Calculated properties

PBEsol predicts that MnPtNi (space group P3m1) (lattice fixed to that of MnFeNi) has an average nearest-neighbor distance of 2.334 Å and an average distance from the Pt site to its 12 nearest neighbors of 2.471 Å.